formula & space group & theory & unit-cell edge length a [angstrom] & cell length b [angstrom] & c [angstrom] \\
\hline
MgZn7S5Te3 & Cm & r2SCAN & 27.27 & 4.040 & 6.961 \\